Computed values

Within HSE06+D3, C4Cl4S3 [P-1] ((001) biaxial strain, ε = +1.5%) is found to have a longest Cl–X distance (X = first-shell neighbor) of 2.034 angstrom and an out-of-plane strain normal to (001) of -0.684 %.